(101) surface of α-cristobalite SiO2 with a single-silanol density of 4.9 nm⁻², etch step (*O)3Si(NH2) + HCl(g) → (*O)3SiCl + NH3(g) (HCl replacing NH2), 1.63 nm² supercell by HSE06-D3(BJ)//r2SCAN+rVV10 (remark: r2SCAN+rVV10 missed its lab check on barriers; a higher saddle may lie on the way; the saddle covers only a later part of the step) => activation barrier with respect to the path's initial configuration 0.79 eV, relative TS energy (separated reactants = 0) -0.07 eV
gas-phase reaction CH3NCHC(CH2)OH → CH2NCHC(CH2)OH + H by RPBE//PBE0-D3(BJ) (remark: not checked against measurements) => reaction enthalpy at 298 K 318.9 kJ mol⁻¹
zincblende Si0.5Ge0.5 in F-43m, S_{Si}, ordered phase of the alloy, minimum-energy defect configuration at each q by r2SCAN (remark: not checked against measurements) => charge-state transition level (1+/0) referenced to the VBM 0.47 eV, pressure coefficient of the (+1/0) transition level relative to the valence band maximum -1 meV/GPa, pressure coefficient of EC − ε(+1/0) -17 meV/GPa
IGZO in P2/m, Se_{O}, Ga and Zn ordered in rows, charge +1, spin 1/2, on the O site with 2 Ga and 2 Zn at a mean 2.03 Å, about Cs symmetry, nucleus: Se with 2 Ga at 2.33 Å and 2 Zn at 2.35 to 2.51 Å, part of the defect and with the most spin by PBEsol on HSE06 geometries (remark: this charge is never the stable one) => integrated spin magnetization in the atom's Voronoi volume 0.440 electrons
[Ce(OH)3(H2O)3] species in an aqueous medium, spin doublet, distorted octahedral coordination by ωB97M-V/SMD//B3LYP-D4 with no outer waters => highest occupied MO energy -7.684 eV, LUMO energy level (E_LUMO, potentially a diffuse state) 0.398 eV, ΔG_solv (implicit solvent) -265.4 kJ mol⁻¹, total dipole moment 16.13 D
wurtzite GaN in P63mc, Sn on Ga's site next to a vacancy of N, net spin 0 μB at charge +2 and 1 μB at charge +1 by HSE06 => charge-state transition level (2+/1+) referenced to the VBM 2.51 eV, charge-state transition level (2+/1+) under the CBM 0.70 eV
clean m-ZrO2(-111), surface O atom (bonded to 3 Zr, and to Hf of the adsorbate; 0.4 Å below the adsorbate-free surface's top heavy atom) beside intact adsorbed HfCl4, surface coverage 0.75 nm⁻² by PBEsol ΔSCF on r2SCAN+rVV10 geometries (remark: its lab check passed, but had no case like this; partly dissociated, with a bond stretched by over 18%) => binding energy Eb of the oxygen 1s level with respect to the vacuum level of the surface without adsorbates (calibrated to one measured line) 535.54 eV, oxygen 1s core-electron binding energy shift (ΔCEBE) from the same level in the substrate 0.20 eV
gaseous V(O)Me⁻, quartet, anion of: methyloxovanadium by B2GP-PLYP-D3(BJ)//ωB97X-D3(BJ) (remark: the doublet is spin-contaminated, so the true gap may differ much) => electronic spin-state splitting E_doublet − E_quartet 0.28 eV
Mo-on-Mo(110) thermal ALD (MoO2(acac)2 → SiH(CH3)3), doses: 10 Pa for 2 s then 100 Pa for 10 s, with 5 s purges, acac: acetylacetonate by a mean-field microkinetic model on rev-vdW-DF2 (worse than guessing on published processes) (remark: this model missed its lab check; the model has no sink for the precursor's carbon, so any that stays limits growth; saturation is unsure, as dense layers rebuild the surface; no growth of Mo, with solid C favoured; that may be false, as this functional puts deposition too far uphill) => net areal density of Mo atoms added per cycle at 300 °C 0.00 atoms/nm², net areal density of Mo atoms added per cycle at 400 °C 0.00 atoms/nm²
Sn-doped antipolar orthorhombic Pbca ZrO2 with 3.12% of the cation sites occupied by Sn, zero external stress, random alloy modelled by one Zr31SnO64 SQS by r2SCAN+rVV10 => effective coordination number (ECN) of Sn 6.9, average bond length of Sn 2.132 angstrom, effective coordination number (ECN) of Zr 6.8, average bond length of Zr 2.150 angstrom, effective coordination number (ECN) of O 3.5, average bond length of O 2.147 angstrom
pristine W(110), reaction [C2H3O2]* + Mo(MeCp)(CO)2(NO) → [C2H3O2]Mo(MeCp)(CO)(NO)* + CO (Mo(MeCp)(CO)2(NO) = dicarbonyl(methylcyclopentadienyl)(nitrosyl)molybdenum) at a full inhibitor layer of acetic acid (bound by AcOH → C2H3O2* + ½ H2; 7.4 per nm²), less one molecule per cell,, 1.48 nm² surface unit cell by r2SCAN+rVV10 (remark: not checked against measurements) => reaction energy with the products still adsorbed, referenced to the separated reactants 1.34 eV, reaction energy to the fully separated products, referenced to the separated reactants 1.46 eV
In-doped wurtzite GaN with In on 16.7% of cation sites, (0001) film, biaxial strain ε = +2%, one Ga40In8N48 quasirandom cell, no domain walls by r2SCAN+rVV10 => frozen-ion piezoelectric constant e33 -0.78 C/m2, e33^int 1.93 C/m2, C33 (clamped-ion) 403 GPa
[Ru(C2H4NO2)(H2O)4]2+ (solvent: water), octahedral, doublet, ligand bound by 1 O on N and 1 carbonyl O, protonated at amide N; ligand, in any protonation state: acetohydroxamate by ωB97M-V/SMD//B3LYP-D4 with 12 explicit outer waters => total charge on the outer waters from IAO population analysis 0.63 e
pristine Ru(0001) compared to a-SiO2 with a surface OH density of 4.1 per nm², initial uptake of triethylaluminium after the inhibitor aniline (100 Pa; a full layer wherever it stays), at 10 Pa precursor by transition-state theory on r2SCAN+rVV10 (no better than guessing on published processes) (remark: this method missed its lab check on sticking probabilities; first steps on ideal surfaces, not a film's selectivity; one patch of a glass that a learned potential made; the slab has a lower form; this approach missed its lab check on selectivity; uptake on Ru(0001) is rough) => log10 uptake rate on Ru(0001) minus log10 uptake rate on SiO2 at 150 °C 0.0, log10 uptake rate on Ru(0001) minus log10 uptake rate on SiO2 at 250 °C 0.0, log10 uptake rate on Ru(0001) minus log10 uptake rate on SiO2 at 350 °C 0.0
gaseous GeF2Cl2 by PBE0-D3(BJ) => dipole moment μ 1.28 D, highest occupied molecular orbital eigenvalue, ε_HOMO -10.16 eV, theoretical H-L gap 7.96 eV, zero-point energy (ZPE) 20.3 kJ mol⁻¹, standard entropy S° at 298 K 341 J/(mol K), harmonic IR peak position of the most intense band 484 1/cm
dissociation step *CNH → *NH + *C on the (110) facet of CoSi2 terminated by both Co and Si by harmonic transition-state theory on RPBE//rev-vdW-DF2 => log10 of the forward rate constant in s⁻¹ at 200 °C -4.4, log10 of the forward rate constant in s⁻¹ at 300 °C -1.8, log10 of the forward rate constant in s⁻¹ at 400 °C 0.1, 300 °C reverse rate constant per site at unit coverages, log10(k/s⁻¹) -1.7
HfCp(NMe2)3 adsorbed on a free monolayer of MoS2, molecularly adsorbed at 0.72 per nm² by r2SCAN+rVV10 => shortest adsorbate-surface H(ads)···S(surf) contact (non-bonded) 2.79 angstrom, largest Hf-C bond length change, adsorbed minus free molecule -0.053 angstrom, largest Hf-N bond length change, adsorbed minus free molecule 0.022 angstrom
reaction Ni(PF3)4* → Ni(PF3)3* + PF3* on Ni-terminated δ-Ni2Si(100) (axes b < a < c) by rev-vdW-DF2 (remark: this method missed its lab check; the barrier may be too low, as DFT didn't follow the whole path; no saddle, as the path falls straight to the products; a reactant or product has no intact minimum; the top lies below the separated reactants or products) => activation energy along the proposed path, from the adsorbed reactant -0.02 eV, maximum energy along the proposed reaction path, relative to the gas-phase reactant -0.59 eV
Si dangling bond (backed by two O and one Ge) with P in place of the Si near the interface of SiO2 on Ge(001), 1.1 Å into the a-SiO2 from interface 2 by HSE06 (remark: one site in one model; shallow levels aren't counted) => Fermi-level-independent charge state within the band gap of Ge 0.00 e
(001)-oriented tetragonal SrTiO3 with a clean TiO2-terminated surface, etch step *OH + *OH → *O + H2O(g) (H2O forming from OH and a neighbouring OH; once the site has reacted with 2 HF), surface unit cell of 1.21 nm² by HSE06-D3(BJ)//r2SCAN+rVV10 (remark: not checked against measurements; the initial surface may have a lower form) => activation energy Ea 0.92 eV, transition-state energy relative to the adsorbed products 0.09 eV, overall barrier including desorption (largest rise from any state to a later one) 1.38 eV
Ta2Si in I4/mcm, Si on Ta's site paired with one Ta vacancy by r2SCAN (remark: not checked against measurements) => binding energy of the complex (Ta vacancy and Si on Ta's site, energy released on pairing) 0.74 eV
formation of SiCl2N(C(CH3)(NCH(CH3)2))(CH(CH3)2)* and Cl* from SiCl3N(C(CH3)(NCH(CH3)2))(CH(CH3)2)* on the NiSi(111) surface terminated by Ni and Si atoms by harmonic transition-state theory on r2SCAN+rVV10//rev-vdW-DF2 (remark: the same calculation in rev-vdW-DF2 missed its lab check on barriers) => 300 °C reverse rate constant per site at unit coverages, log10(k/s⁻¹) -8.4, log10 of the reactive sticking coefficient at 300 °C -2.2
reaction Al(iPr-amd)I2* → Al(iPr-amd)I* + I* on Al-terminated θ-CuAl2(001), iPr-amd: N,N'-diisopropylacetamidinate by RPBE//rev-vdW-DF2 (remark: the reactant is unbound in this method, so this means little) => barrier height from the adsorbed reactant to the transition state 0.06 eV
bond-breaking step that turns adsorbed N(CH3)2 into adsorbed CH3NCH2 plus hydrogen adatom on Al/Ir-terminated IrAl(110) by rev-vdW-DF2 => r(C···H) of the scissile bond in the transition structure 1.42 angstrom, magnitude of the imaginary vibrational wavenumber at the saddle point, slab kept rigid 686 1/cm, net charge on the adsorbate at the saddle point (Bader partitioning) -0.61 e, ZPE correction to the forward barrier -0.12 eV